DFT results

crystal, space group, theory, result
Sc2TiSiO7, Cm, PBE, cell parameter a 6.459 Å; b 8.757 Å; cell parameter along the c axis 4.999 Å; crystallographic density Dx 3.337 g/cm³; ⟨dNN⟩ 1.788 Å; β (conventional cell) 102.1 degrees
TaNbO5, Pm, PBEsol, cell parameter a 3.841 Å; b 3.854 Å; cell parameter along the c axis 6.775 Å